First-principles data

Crystal & System & Method & Remark & Core-level Ti 2p3/2 binding-energy shift (relative to the substrate's own line) [eV] \\
\hline
clean TiN(100) & surface Ti atom (bonded to 5 N, and to S of the adsorbate; 0.4 Å above the adsorbate-free surface's top heavy atom) beside adsorbed atomic S, 0.86 nm⁻² coverage & RPBE ΔSCF on r2SCAN+rVV10 geometries & its lab check passed, but had no case like this; a bond of the surface opens & 0.36 \\
hydroxylated anatase TiO2(001), with 4.7 terminal OH per nm² & surface Ti atom (bonded to 5 O, and to S of the adsorbate; 1.6 Å below the adsorbate-free surface's top heavy atom) beside intact adsorbed HexSH, coverage 0.78 per nm² & PBEsol ΔSCF on r2SCAN+rVV10 geometries & its lab check passed, but had no case like this; the real surface's full reconstruction is left out; less sure for a transition metal in a compound & -0.14 \\